formula  symmetry  system  method  remark  result  observed
PbRe2O6  R-3m  -1.2% uniaxial strain along [0001]  DFT (PBE)  -  volume 13.4 Å³ per atom  -
tetragonal Li3Br2I  No. 139  -  DFT (PBEsol)  -  density 3.872 g cm⁻³; avg. NN distance rNN 2.673 angstrom; a-axis length 3.975 angstrom; unit-cell parameter c 16.69 angstrom; Li-site bond length averaged over the 6 nearest neighbours 2.802 angstrom  -
BiInSe3  -  2D sheet, ΔL/L0 = +3.6% along the in-plane direction orthogonal to a shortest lattice vector, other dimensions clamped  DFT (PBEsol)  -  E_vac − E_CBM 5.02 eV  -
HfO2  P42/nmc  -  DFT (r2SCAN)  -  bulk modulus B 209 GPa  HfO2 (PbCl2 type, Pnma): bulk modulus = 340 GPa
cubic LaFe4P12  No. 204  (001) biaxial strain, ε = +1.5%  DFT (PBEsol)  -  strain energy Es 7.402 meV atom⁻¹; average in-plane normal stress (+ tensile, − compressive) 5.616 GPa  -
orthorhombic HfWV2O8  No. 65  AFM, alternating (110) planes  DFT (LDA)  -  theoretical band gap Eg 0.00 eV  -
tetragonal Na3In  No. 139  external pressure of 6 GPa  PET-OMat-S (machine-learned potential)  -  volume 22.9 Å³ per atom  -
rhombohedral Cd2AsI  No. 160  -  DFT (r2SCAN)  -  volume 34.1 Å³ per atom  -
As2Se3  -  2D sheet, uniaxial Δa/a0 = +1.6%, with a the shortest lattice vector  PET-MAD-S 1.6 (machine-learned potential)  doubtful: it relaxed to a cell whose proportions differ from the given one's by over 8%; without LO-TO splitting  highest-frequency Γ mode without LO–TO splitting 286 1/cm  -
monoclinic Ti3MoSi2C6  No. 5  +2% biaxial strain parallel to (001), zero out-of-plane strain  DFT (PBEsol)  -  N(E) within ~0.4 eV of EF 0.471 states/eV per atom; strain energy Es 11.89 meV atom⁻¹; average in-plane normal stress (+ tensile, − compressive) 7.582 GPa  -
orthorhombic FeSb2  No. 58  constrained to the RuSb2 lattice  TPSS  -  N(E) within ~0.2 eV of EF 0.794 states/eV per atom; spin polarisation near the Fermi level -60.52 %; max. atomic spin moment ms 0.990 Bohr magnetons  -
SnGeO2  P4/nmm  -  PW91  doubtful: it includes the strain energy of another functional's geometry  formation energy from the elements -1.17 eV per atom  -